Calculated properties

- CuGa (space group C2/m): DFT (r2SCAN) spectral position of the reflectivity minimum 660 nm, reflectance at the dip 66 %
- Heusler ScPd2In (space group Fm-3m): DFT (r2SCAN) spectral position of the reflectivity minimum 560 nm, reflectance at the dip 30 %
- tetragonal CaPd5Bi2 (space group I4/mmm): DFT (r2SCAN) spectral position of the reflectivity minimum 720 nm, reflectance at the dip 60 %
- rhombohedral Gd2PtAl6Si4 (space group R-3m): DFT (r2SCAN) spectral position of the reflectivity minimum 480 nm, reflectance at the dip 46 %